Calculated properties

polar o-HfO₂ co-doped on the cation sublattice with La (6.25%) and Ta (6.25%), (001) film at 0% biaxial strain, one quasi-random Hf28La2Ta2O64 cell, uniform polarization reversal with oxygen crossing the cation planes, through Pbcm; r²SCAN+rVV10 (remark: not checked against measurements); switching barrier: 154.3 meV per formula unit; energy of the reversed state relative to the start, with the dopants left in place: 0.4 meV per formula unit; spontaneous polarization (half the charge switched along c): 68.7 μC/cm²
wurtzite GaN with Gd on 33.3% of the cation sites, (0001) film at +3% biaxial strain, one quasi-random Ga32Gd16N48 cell, uniform polarization reversal through the layered hexagonal structure; HSE06 on r²SCAN+rVV10 geometries (remark: not checked against measurements); switching barrier: 257.3 meV per formula unit
polar o-ZrO₂ co-doped on the cation sublattice with Ca (3.12%) and W (3.12%), stress-free, one quasi-random Zr30CaWO64 cell, uniform polarization reversal with oxygen crossing the cation planes, through Pbcm; r²SCAN+rVV10 (remark: not checked against measurements); switching barrier: 129.3 meV per formula unit; energy of the reversed state relative to the start, with the dopants left in place: 0.1 meV per formula unit; spontaneous polarization (half the charge switched along c): 67.2 μC/cm²
wurtzite AlN with In on 8.33% of the cation sites and Gd on 8.33% of the cation sites, stress-free, one quasi-random Al40In4Gd4N48 cell, lowest unconstrained path found for polarization reversal in 48 formula units; r²SCAN+rVV10 (remark: not checked against measurements); switching barrier: 82.8 meV per formula unit
polar o-HfO₂ co-doped on the cation sublattice with Ca (3.12%) and Mo (3.12%), stress-free, one quasi-random Hf30CaMoO64 cell, lowest unconstrained path found for polarization reversal in 32 formula units; DFT (r2SCAN) (remark: not checked against measurements); switching barrier: 44.0 meV per formula unit
(Mg, W)-codoped w-GaN with Mg on 37.5% and W on 12.5% of cation sites, stress-free, one quasi-random Ga24Mg18W6N48 cell, uniform polarization reversal through the layered hexagonal structure; DFT (LDA) (remark: not checked against measurements; an electronic state is unsure); switching barrier: 102.6 meV per formula unit; energy of the reversed state relative to the start, with the dopants left in place: 17.7 meV per formula unit
polar orthorhombic (Pca21) Hf0.75Zr0.25O2 with Ga on 6.25% of the cation sites and compensating vacancies on 1.56% of the O sites, stress-free, one quasi-random Hf23Zr7Ga2O63 cell, uniform polarization reversal with oxygen crossing the cation planes, through Pbcm; DFT (PBEsol) (remark: not checked against measurements); switching barrier: 146.5 meV per formula unit; energy of the reversed state relative to the start, with the dopants left in place: 5.0 meV per formula unit; spontaneous polarization (half the charge switched along c): 70.4 μC/cm²
(B, La)-codoped w-AlN with B on 12.5% and La on 12.5% of cation sites, stress-free, one quasi-random Al36B6La6N48 cell, lowest unconstrained path found for polarization reversal in 48 formula units; HSE06 on r²SCAN+rVV10 geometries (remark: not checked against measurements); switching barrier: 25.4 meV per formula unit
(Mg, Hf)-codoped w-Al₀.₇₅Sc₀.₂₅N with Mg on 8.33% and Hf on 8.33% of cation sites, stress-free, one quasi-random Al28Sc12Hf4Mg4N48 cell, lowest unconstrained path found for polarization reversal in 48 formula units; DFT (r2SCAN) (remark: not checked against measurements); switching barrier: 54.4 meV per formula unit
(Li, In)-codoped w-ZnO with Li on 25% and In on 25% of cation sites, stress-free, one quasi-random Zn24Li12In12O48 cell, uniform polarization reversal through the layered hexagonal structure; DFT (LDA) (remark: not checked against measurements); switching barrier: 45.9 meV per formula unit; energy of the reversed state relative to the start, with the dopants left in place: 3.0 meV per formula unit; spontaneous polarization (half the charge switched along c): 72.2 μC/cm²
wurtzite AlN with Mg on 16.7% of the cation sites and Ti on 16.7% of the cation sites, (0001) film at -2% biaxial strain, one quasi-random Al32Mg8Ti8N48 cell, lowest unconstrained path found for polarization reversal in 48 formula units; r²SCAN+rVV10 (remark: not checked against measurements); switching barrier: 79.6 meV per formula unit
polar Pca2₁ phase of HfO₂ with 6.25 cat.% Li and compensating vacancies on 4.69% of O sites, stress-free, one quasi-random Hf30Li2O61 cell, lowest unconstrained path found for polarization reversal in 32 formula units; DFT (LDA) (remark: not checked against measurements); switching barrier: 13.6 meV per formula unit